r²SCAN ΔSCF on r²SCAN+rVV10 geometries run on clean W(110), N atom (in C5H15N2Si; bonded to 2 C and Si, and to W of the surface) of reacted SiMe2(NMe2)2 (split into C5H15N2Si (on W) and CH3 (on W)), surface coverage 0.88 nm⁻² (remark: not checked against measurements; other products may be lower) finished: N 1s XPS chemical shift vs. N bonded to 2 C and Si in BDMADMS vapor with the adsorbate-free surface's work function added = 0.23 eV, initial-state part of the N 1s shift (relative to N bonded to 2 C and Si in gaseous SiMe2(NMe2)2, after adding the adsorbate-free surface's work function) = 2.75 eV, final-state (screening) part of the N 1s shift (relative to N bonded to 2 C and Si in gaseous SiMe2(NMe2)2, after adding the adsorbate-free surface's work function) = -2.52 eV
r²SCAN ΔSCF on r²SCAN+rVV10 geometries run on (0001) surface of GaN with three fluorine atoms for every four outermost gallium atoms, surface N atom (bonded to 4 Ga; 2.3 Å below the surface's top heavy atom; one of 7 alike) (remark: its lab check passed, but had no case like this; the slab has an unscreened polarization field; the slab's own field lowers the top's lines by roughly 0.2 eV against the substrate's) finished: N 1s relative binding energy (substrate line set to zero) = 0.05 eV, initial-state contribution to the N 1s core-level shift relative to the substrate peak = 0.07 eV
PBEsol ΔSCF on r²SCAN+rVV10 geometries run on β-Si3N4(0001) with 6.0 NH2 and 6.0 NH per nm², N atom (in Cl4H5HfN3Ta; bonded to 2 H, Ta and Hf) of the adsorbed product of the step Hf-N-H* + TaCl5 → Hf-N-TaCl4* + HCl (earlier: HfCl4 binds at N-H and loses Cl as HCl, then NH3 replaces the grafted group's Cl with NH2, releasing HCl (three times)), coverage 0.67 per nm² (remark: not checked against measurements; the product may have lower forms) finished: shift in N 1s core ionisation energy relative to nitrogen attached to 3 H in NH3 gas = -3.79 eV
PBEsol ΔSCF on r²SCAN+rVV10 geometries run on bare, unpassivated (001) surface of the C54 polymorph of TiSi2, N atom (bonded to 3 H, and to Ti of the surface) of intact adsorbed NH3, surface coverage 0.64 nm⁻² (remark: not checked against measurements; the thin slab distorts; the surface is metastable, as it has a lower form) finished: EB(N 1s) + Φ(adsorbate-free surface) − EB(N 1s of N bonded to 3 H in gas-phase NH3) = -1.06 eV